Crystal & Symmetry & System & Theory & Remark & CQ(⁴³Ca) [MHz] & net spin within the atom's Voronoi cell [electrons] \\
\hline
bixbyite In2O3 & Ia-3 & Ca on In's site, charge 0, spin 1/2, on the In site with 6 O at a mean 2.18 Å, about C1 symmetry, nucleus: Ca with 6 O at 2.27 to 2.42 Å, part of the defect, 2.42 Å from the atom with the most spin & DD-PBE0 on HSE06 geometries & a lower, rearranged state exists & -4.20 & -0.002 \\